1. Co adatom at a close-packed Nb(110) step: DFT-PBEsol (remark: functionals disagree on its spin) distance to the nearest Nb atom at the step's foot 2.29 Å, Bader net atomic charge at the bottom of the step -0.72 e, magnitude of the Hirshfeld-partitioned spin moment at the step foot 0.00 Bohr magnetons